r²SCAN gives interstitial O next to interstitial O in HfO2 (Pca21) (charge 0, at a 3-fold site of O, C1 symmetry, local vibrational mode: the 2nd highest of 2, mainly a stretch of O-O) (remark: its lab check passed, but had no case like this) a harmonic wavenumber shift Δν̃ of the doubly ¹⁸O-labeled defect relative to the ¹⁶O/¹⁶O defect of -21.3 cm⁻¹ and a ν_harm(¹⁸O) − ν_harm(¹⁶O) for substitution of one oxygen atom 1.46 Å from the O of the defect of -28.4 cm⁻¹.

r2SCAN+rVV10 predicts that antipolar Pbca ZrO2 co-doped with 6.25% Al on the cation sublattice and 3.12% Cl on the anion sublattice (zero stress, one Zr30Al2O62Cl2 special quasirandom structure (SQS)) (remark: not checked against measurements) has a shortest pseudocubic lattice parameter of 5.025 angstrom, a second-longest pseudocubic lattice parameter of 5.099 angstrom and a longest pseudocubic lattice parameter of 5.285 angstrom.

RPBE//rev-vdW-DF2 gives adsorbed CH3 on Al/Cu-terminated η2-CuAl(001), axes b < c < a (1.23 nm² surface supercell) (remark: not checked against measurements; the surface itself rearranges; at best metastable in rev-vdW-DF2; may be far too high, as forms that rebuild the surface were set aside) an average chemisorption or physisorption energy per adsorbate at 10.6 per nm², negative if bound of -1.16 eV.

r2SCAN+rVV10//rev-vdW-DF2 predicts that the reaction NH3* → NH2* + H* on Mo(321) precovered with 3.6 N(CH3)2 per nm² (1.11 nm² cell) (remark: the same calculation in rev-vdW-DF2 missed its lab check on clean surfaces' barriers) has an Ea from the adsorbed reactant of 0.65 eV, a reverse activation energy relative to the separately adsorbed products of 2.21 eV and a transition-state energy relative to that on the clean surface, both referenced to the gas phase of 0.52 eV.